First-principles data

monoclinic Zn8Cu16Ge8OS31 (Cm, no. 8) by r²SCANh → enthalpy of formation -0.61 eV/atom
CrB-type RuTh by r²SCAN → enthalpy of formation -0.54 eV/atom; vs measured: formation enthalpy = -121.8 kJ/mol (orthorhombic, 298 K)